Calculated properties

| compound | symmetry | case | theory | remark | result |
|---|---|---|---|---|---|
| zinc-blende GaAs | F-43m | interstitial W, net spin 2 μB at charge +2 and 1 μB at charge +1 | HISS + one-dimensional multiphonon theory with HSE06 coupling | from an extrapolated curve; such values missed their lab check badly, and real capture can be far faster | hole capture cross section by direct multiphonon emission at 300 K for the defect in charge state +1 2.5e-20 cm² |
| Os2Al3 | I4/mmm | suspended 1.06 nm diameter [100]-oriented nanowire, 20 atoms/cell, cell formula Al12Os8 | r²SCAN | magnetic here, unlike the bulk, perhaps spuriously; functionals differ widely on its moments | density of states at the Fermi level 0.436 states/(eV atom) |
| rutile titanium(IV) oxide | - | cobalt-on-titanium substitution, charge -1, spin 2, about D2h symmetry, nucleus: O with 2 Ti at 1.93 to 1.94 Å and 1 Co at 1.97 Å, 1.97 Å from the atom with the most spin, mean of 2 alike | DD-PBE0 on HSE06 geometries | the ground state is unsure | isotropic hyperfine interaction with the oxygen-17 nucleus -15.8 MHz; uniaxial hyperfine constant b of the oxygen-17 nucleus (A∥ = a + 2b) -2.37 MHz; CQ(¹⁷O) -2.52 MHz; atomic spin population (Voronoi partitioning) 0.131 electrons |
| amorphous In-Ga-O with In:Ga = 1:2 | - | O atom (bonded to 3 Ga; 3.77 Å from the defect) at an O vacancy holding one H (charge -1; as H on metal; the missing O was bonded to 2 In and 1 Ga; nearest metals In at 1.9 Å, In at 1.9 Å, Ga at 1.9 Å, In at 3.3 Å and Ga at 3.5 Å) | r²SCAN | not checked against measurements; a learned potential made the glass; metals trap two of the electrons, and in HSE06 such forms are almost never as stable as charge +1; without the cell's charged background, about 0.2 eV higher per unit of positive charge; with the core hole its sign may differ | initial-state O 1s core-level binding energy shift relative to the O average in the defect-free film -0.03 eV; initial-state chemical shift of the O 1s XPS binding energy from the same atom's defect-free value -0.07 eV |
| gas-phase conversion of SiH(CH3)3 to SiH(CH3)2(OCH2CH3) via protonolysis by CH3CH2OH with release of CH4 | - | - | ωB97M-V//ωB97X-D3(BJ) | - | ΔrH(298 K) -106.9 kJ mol⁻¹; free enthalpy of reaction ΔrG at 100 °C and 1 bar -100.9 kJ mol⁻¹; free enthalpy of reaction ΔrG at 200 °C and 1 bar -98.4 kJ mol⁻¹; free enthalpy of reaction ΔrG at 300 °C and 1 bar -95.6 kJ mol⁻¹; free enthalpy of reaction ΔrG at 400 °C and 1 bar -92.7 kJ mol⁻¹ |
| conversion of 3 gaseous MoBr4, 13 gaseous SiCl4 and 8 gaseous H2 into solid Mo3Si, 12 gaseous SiBrCl3 and 16 gaseous HCl | - | - | rev-vdW-DF2 | this method missed its lab check, putting depositions too far uphill | ΔEel for the reaction 4.76 eV; reaction free energy at 200 °C with each gas at 1 bar 1.50 eV; reaction free energy at 300 °C with each gas at 1 bar 0.81 eV; reaction free energy at 400 °C with each gas at 1 bar 0.12 eV |
| amorphous In-Ga-O with In:Ga = 2:1 | - | O atom (bonded to 1 In and 2 Ga at 1.89 to 2.11 Å), quenched, defect-free, sample ID 8 | r²SCAN with semicore states | such values missed their lab check; a learned potential made the glass | ¹⁷O quadrupolar coupling constant C_Q 4.57 MHz |
| wurtzite GaN | P63mc | In on Ga's site next to Zn on Ga's site, charge 0, spin 1/2, about Cs symmetry, nucleus: Zn with 4 N at 1.98 to 2.13 Å, part of the defect, 2.13 Å from the atom with the most spin | r²SCAN on HSE06 geometries | - | ⁶⁷Zn quadrupolar coupling constant CQ 30.9 MHz; atomic spin population (Voronoi partitioning) 0.039 electrons |
| sapphire (aluminum(III) oxide) | - | pair made of a hafnium-on-aluminum substitution and an oxygen vacancy, charge 0, spin 1/2, about C1 symmetry, nucleus: Al with 5 O at 1.85 to 2.00 Å, 3.15 Å from the atom with the most spin | HSE | - | ²⁷Al quadrupolar coupling constant 1.92 MHz; EFG asymmetry parameter η 0.81; atomic spin population (Voronoi partitioning) -0.023 electrons; atomic s spin population ρs (PAW sphere) -0.005 electrons; atomic p spin population ρp (PAW sphere) -0.007 electrons; d-projected spin magnetization within the atom's PAW sphere -0.002 electrons |
| adlayer of MoCp on Si-terminated Mo5Si3(110) | - | periodic surface cell of 1.01 square nanometres | r²SCAN+rVV10//rev-vdW-DF2 | not checked against measurements; may be too high, as it was run without spin | average formation energy per adsorbate at a coverage of 1.0 nm⁻², relative to bulk Mo and gas-phase CH4 and H2 4.78 eV; average formation energy per adsorbate at a coverage of 2.0 nm⁻², relative to bulk Mo and gas-phase CH4 and H2 4.86 eV; average formation energy per adsorbate at a coverage of 3.0 nm⁻², relative to bulk Mo and gas-phase CH4 and H2 4.98 eV; average formation energy per adsorbate at a coverage of 4.0 nm⁻², relative to bulk Mo and gas-phase CH4 and H2 5.43 eV |
| Cl-terminated Si(111) (one Cl per surface Si atom) | - | etch step (*Si)3SiCl + H2O(g) → (*Si)3Si(OH) + HCl(g) (H2O replacing Cl), lateral cell size: 1.15 nm² | rev-vdW-DF2//r²SCAN+rVV10 | r2SCAN+rVV10 missed its lab check on barriers | barrier height ΔE‡ above the adsorbed pre-reaction complex 1.01 eV; energy of the transition state with respect to the infinitely separated reactants 0.90 eV; reverse activation energy relative to the adsorbed products 1.02 eV; overall energy barrier (largest increase from any state to a subsequent one, including desorption) 1.01 eV |
| bare NiAl(110) | - | ordered monolayer of the phosphonic acid C11H25O3P (R-PO(OH)2 → RPO3H* + ½ H2, R = undecyl), 3.46 molecules per nm², 2 per cell | r²SCAN+rVV10 on rev-vdW-DF2 geometries | this kind of calculation missed its lab check; such changes were mostly too negative | overlayer-induced change in work function ΔW -1.78 eV |
| decomposition CCCCC* → CCC* + C2* on θ-CuAl2(101) with Al/Cu termination | - | - | harmonic transition-state theory on RPBE//rev-vdW-DF2 | the surface itself rearranges | log10 k_fwd (s⁻¹) at 200 °C -5.9; log10 k_fwd (s⁻¹) at 300 °C -2.6; log10 k_fwd (s⁻¹) at 400 °C -0.3; log₁₀(k_−1/s⁻¹), reverse step, per site with θ = 1 for each reacting adsorbate, T = 300 °C 3.1 |
| NiGa | Pm-3m | cleavage along the (100) plane, stepped cut, 4.07 × 4.07 Å cell | PBEsol on rescaled r²SCAN geometries | not checked against measurements; may be of another magnetic state | relaxed cleavage energy (sum over both faces, most stable structure found in r2SCAN) 3.78 J m-2 |
| GaN/Si3N4 heterostructure formed on the polar surfaces of GaN | - | Si dangling bond (backed by three N) (charge +1; 4.9 Å into the amorphous Si3N4 from the interface at the N face (000-1) of GaN; nearest its centre are Si at 0.0 Å, N at 1.6 Å and N at 1.6 Å) in a stack | PBEsol on HSE06 geometries | atoms' shifts narrowly missed their lab check; one small model of the interface | change in initial-state N 1s binding energy caused by the defect at one atom 2.7 Å from its centre 0.76 eV; change in initial-state Si 2p binding energy caused by the defect at one atom 2.8 Å from its centre 0.55 eV; defect-induced Si 2p core-level binding energy shift (initial-state approximation, single atom at 2.9 Å from the defect centre, lower-valued of 2 groups there) 0.66 eV; initial-state Si 2p core-electron binding energy shift (ΔCEBE) induced by the defect on one atom lying 2.9 Å from its centre, the higher in value of 2 classes at that radius 0.74 eV; change in initial-state N 1s binding energy caused by the defect at one atom 3.0 Å from its centre 0.57 eV; change in initial-state N 1s binding energy caused by the defect at one atom 3.1 Å from its centre 0.56 eV |
| a-InGaZnO (In:Ga:Zn = 1:2:1) | - | O atom (bonded to 4 In; 2.93 Å from the defect) at an O vacancy with one H 3.9 Å away (charge -1; as H on metal; the missing O was bonded to 1 In, 2 Ga and 1 Zn; the metals nearest to the vacant site are Ga at 1.8 Å, In at 2.0 Å, In at 2.2 Å, Zn at 2.5 Å and In at 3.2 Å) | r²SCAN | such values missed their lab check; a learned potential made the glass; the structure isn't a minimum in HSE06; metals trap two of the electrons, and in HSE06 such forms are almost never as stable as charge +1 | ¹⁷O quadrupolar coupling constant C_Q 2.43 MHz; EFG asymmetry parameter η 0.56 |
| ceria (CeO2) | Fm-3m | Ir on Ce's site, with the pure elements as reservoirs | rev-vdW-DF2 with HSE06 band edges | not checked against measurements | formation energy with the Fermi level at midgap 10.46 eV; equilibrium charge state for a mid-gap Fermi level 1 e |
| V_O carrying 2 extra H atoms near the HfO2/GaN(0001) heterointerface | - | 0.8 Å inside the a-HfO2 layer, measured from interface 1 with the Ga-face (0001) of GaN | r²SCAN | one site in one model; one charge is only metastable; the passivant doesn't stay bonded at the defect; the same calculation in HSE06 missed its lab check | (+2/+1) charge transition level above the VBM of GaN 4.09 eV |
| Al in place of one W atom 1.5 Å below the W(100) surface | - | - | rev-vdW-DF2 | - | z(Al) − z(top atoms of clean surface) -1.54 angstrom; Al displacement from the ideal lattice site 0.11 angstrom; Al–W nearest-neighbour distance 2.58 angstrom; Bader effective charge of Al 1.52 e; maximum host-atom displacement Δr_max 0.05 angstrom |
| a-Ga2O3 | - | O atom (neighbours Ga at 1.80 Å (which has 3 O), Ga at 1.83 Å (4 O), Ga at 2.17 Å (5 O); 2.6 Å from the defect) at an O vacancy holding two H (charge 0; as two H on metals; the missing O was bonded to 3 Ga; nearest metals Ga at 1.8 Å, Ga at 1.9 Å, Ga at 2.0 Å, Ga at 2.8 Å and Ga at 3.2 Å) | r²SCAN ΔSCF | not checked against measurements; a learned potential made the glass | O 1s core-level shift (CLS) from the mean O binding energy in the pristine film -0.23 eV |
| reaction Ir(MeCp)* + H* → Ir* + MeCpH* on Ir(100) | - | MeCpH: 1-methylcyclopentadiene | harmonic transition-state theory on r²SCAN+rVV10//rev-vdW-DF2 | the same calculation in rev-vdW-DF2 missed its lab check on barriers; only an estimate, as no saddle converged | log10 of the forward rate constant in site⁻¹ s⁻¹ at 200 °C and unit coverages -10.1; log10 of the forward rate constant in site⁻¹ s⁻¹ at 300 °C and unit coverages -6.2; log10 of the forward rate constant in site⁻¹ s⁻¹ at 400 °C and unit coverages -3.5; log₁₀(k_−1/s⁻¹), reverse step, per site with θ = 1 for each reacting adsorbate, T = 300 °C 3.0 |
| rock-salt magnesium monoxide | - | osmium-on-magnesium substitution, total magnetization (μB): 0 for q = 0, 1 for q = -1 | r²SCAN | such energies were too low in their lab check | vertical excitation energy from the defect level to the CBM, initial charge state -1 1.86 eV; vertical emission energy for recombination of a valence band hole with the defect in charge state -1 3.83 eV |
| a-InGaZnO (In:Ga:Zn = 1:4:1) | - | O atom (bonded to 1 In, 1 Ga and 1 Zn at 1.80 to 2.12 Å), quenched, defect-free, sample ID 3 | r²SCAN with semicore states | such values missed their lab check; a learned potential made the glass | ¹⁷O quadrupolar coupling constant C_Q 5.45 MHz |
| diamond (carbon) | - | pair made of a substitutional nitrogen dopant and a substitutional nitrogen dopant, charge +1, spin 1/2, about D3d symmetry, nucleus: C with 4 C at 1.53 to 1.55 Å, 2.51 Å from the atom with the most spin, mean of 12 alike | PBEsol on HSE06 geometries | - | A_iso(¹³C) 4.44 MHz; dipolar ¹³C hyperfine coupling constant T (A∥ = a_iso + 2T) 0.84 MHz; atomic spin population (Voronoi partitioning) 0.004 electrons |